Compound & Space group & Case & Method & Remark & Result \\
\hline
gaseous HfI(NMe2)⁻ & - & anion of: (dimethylamido)iodohafnium & ωB97M-V//ωB97X-D3(BJ) & - & ground-state spin multiplicity 2 \\
cubic carborundum & F4̄3m, cubic & 1/2[11̄0](111) slip, in the shuffle set, with 2×10²⁰ free holes per cm³ & PBEsol on r²SCAN geometries & not checked against measurements & unstable stacking fault energy (relaxed only along the normal) 3699 mJ/m² \\
the gas-phase ligand exchange Co(CH2CHCH2)(CO)3 + SiH3N(CH3)2 → Co(N(CH3)2)(CO)3 + SiH3CH2CHCH2 & - & - & ωB97M-V//ωB97X-D3(BJ) & not checked against measurements; part of the path wasn't followed, so the barrier may be higher & transition-state enthalpy at 298 K (relative to the separated reactants, singlet path) 180.2 kJ/mol \\
the reaction Ta(N(CH3)2)(NH2)* → Ta(NH2)* + N(CH3)2* on N-terminated ε-TaN(10-11) & - & - & rev-vdW-DF2 & this method puts whole depositions too far uphill & reaction energy (each species adsorbed separately) 0.17 eV \\